DFT results

formula, symmetry, theory, calculated electronic band gap [eV], experimental value
SnSbTe₃, R-3, HSE06, 0.5, -
Cs₂CdGeSe₄, Pca2₁, HSE06, 2.5, -
ordered Cs₀.₅Na₀.₅VO₃, C2/c, DD-r²SCANH with spin-orbit coupling, 6.5, -
wurtzite aluminum arsenide, -, DD-r²SCANH with spin-orbit coupling, 2.6, AlAs (F-43m): band gap = 2.13 eV (indirect)
ordered BaSb₁.₅As₀.₅, Pm, HSE06, 0.0, -
Cu₂CdO₄, I4₁/amd, r²SCAN+U, 1.1, -
BONH₂, Cc, an optimally tuned hybrid, 9.4, -
LiCu₄B₉C₁₂N₉I₅, P1, HSE06, 0.9, -
Al₂Ge₂S₇, Pmn2₁, HSE06, 3.5, -
ordered NaIn₀.₅Ga₀.₅Sn₂, I-42d, HSE06, 0.8, -
BaCdZnAs₂, Pnma, HSE06+D3, 1.0, -
AgCuO2, C2/m, r²SCAN+U, 0.0, -
LuSbPo₃, Pnma, r²SCAN+rVV10, 0.5, -
Ba₅Tl₃, P6₃/mcm, r2SCAN, 0.0, -
FeGa₂N₃, Cmc2₁, r2SCAN, 2.0, -
TlNbO₂F₂, Cc, r²SCAN+rVV10, 3.0, -